First-principles data

When an extra Co atom in amorphous SiO2 of low density (charge +1, Fermi level at mid-gap, mean over cells' lowest sites) is calculated with DD-PBE0 on r2SCAN geometries (remark: not checked against measurements; the glass is a bond-switching model), the solution energy relative to a free Co atom is -1.80 eV.
When a T-phase (P42/nmc) Hf0.5Zr0.5O2 (110) film with 6 layers of metal ions and vacuum on both sides (indexing cell 3.6 × 3.6 × 5.2 Å, alternate-plane Hf/Zr order, substitution per face: 1 × (2 Cl for one O) per 26 Å²) is calculated with r2SCAN+rVV10 (remark: not checked against measurements; the film left that phase as it relaxed, and what it became depends on the search), the half the slab's total excess 2D stress along the 5.06 Å lattice vector (tensile positive) is -5.32 N/m, the excess stress per surface transverse to the 5.06 Å cell edge (positive values tensile) is -3.11 N/m and the per-face excess shear stress magnitude along the 5.06 Å cell vector is 0.98 N/m.
We ran HISS on O vacancy close to the Ge(001)/GeO2 interface (5.1 Å into the amorphous GeO2 from interface 2, total charge +1, reaction: among the atoms of Ge-H-Ge, a step that breaks Ge-H and forms O-H) (remark: one path at one site in one model; a more direct path may be much lower; not checked against measurements) and found that its forward barrier height is 2.88 eV and its barrier height for the reverse reaction is 2.47 eV.
When the C self-interstitial (C_i) in diamond (C) (charge +1, D2 but nearly D2d symmetry, local vibrational mode: the highest of 2, mainly a stretch of C-C) is calculated with HSE06 at r2SCAN's lattice, the harmonic wavenumber is 1918 1/cm.
We ran optB88-vdW//rev-vdW-DF2 on RuCl4 adsorbed on Ru(0001) precovered with 23.6 B per nm² (1.02 nm² cell) (remark: the same calculation in rev-vdW-DF2 missed its lab check on clean surfaces; the surface itself rearranges; a bond is so stretched that an adsorbate may be little more than its pieces; an adsorbed state may be short-lived; the layer has a lower arrangement that the search missed; the search may have missed a lower arrangement of the layer) and found that its adsorption energy ΔE_ads (exothermic negative) is -4.44 eV.
When an O vacancy plus H close to the interface between monoclinic-phase HfO2(001) and amorphous SiO2 (0.2 Å inside the m-HfO2 layer, measured from interface 1) is calculated with r²SCAN (remark: one site in one model; shallow levels aren't counted; the passivant doesn't stay bonded at the defect; the defect moves or rebonds away from this site; includes a wider rearrangement of the stack; its depth differs with its charge), the lowest-energy charge state with the Fermi level at the valence-band maximum of monoclinic HfO2 is 3 e and the stable charge state at EF = E_CBM of monoclinic HfO2 is -1 e.
When diffusion of the pair of substitutional S and a vacancy on Al sites along the coincidence interface of Al3Sc(111) with N-terminated TiN(111) (coincidence-site match of 1:4 surface cells, θ = 0°, TiN strain -3.4%, -3.4%) is calculated with RPBE (remark: the same calculation in r2SCAN missed its lab check; an idealized interface), the defect segregation energy, E_seg, from the Al3Sc bulk to the boundary (negative for attraction) is -0.73 eV.
We ran HSE06-D3//r2SCAN+rVV10 on MoO2Cl2 adsorbed on fluorinated wurtzite ZnO(0001), with 5.6 bridging F per nm² (coverage 0.92 per nm², intact) (remark: not checked against measurements; the slab has an unscreened polarization field; a bond of the surface opens) and found that its adsorbate binding energy Eb (more negative = stronger binding) is -2.24 eV.